DFT results

Pt2Bi3Te [P-3m1] by r²SCAN+rVV10 -> ρλ product along the least favorable axis 22.4 ×10⁻¹⁶ Ω m²